First-principles data

When a surface Mo atom (bonded to 2 O and 10 Mo, and to I of the adsorbate; 1.2 Å below the adsorbate-free surface's top heavy atom; one of 2 alike) beside intact adsorbed HfI4 on Mo(110)-(2×1) with 0.5 ML of O in threefold hollow sites (coverage 0.89 per nm²) is calculated with RPBE ΔSCF on r2SCAN+rVV10 geometries (remark: its lab check passed, but had no case like this), the molybdenum 3d5/2 electron binding energy below the Fermi level after calibration against a single experimental peak is 228.14 eV and the Mo 3d5/2 relative binding energy (substrate line set to zero) is 0.24 eV. When a Mo atom (in Cl3MoO; bonded to O and 3 Cl, and to O of the surface) of reacted MoOCl4 (split into Cl3MoO (on O) and Cl (on Si)) on amorphous SiO2 with 4.1 F atoms/nm² (coverage 0.69 per nm²) is calculated with HSE06 ΔSCF on r2SCAN+rVV10 geometries (remark: its lab check passed, but had no case like this; one small patch, and a learned potential made the glass; the surface is metastable, as it has a lower form; its calibration, in a metal, may not carry over; other products may be lower; less sure, as electrons probably drifted into a level that the hole pulls down; functionals disagree widely; less sure for a transition metal in a compound), the Mo 3d5/2 core ionization energy (relative to the vacuum level of the surface with no adsorbate, calibrated using one experimental peak) is 240.39 eV.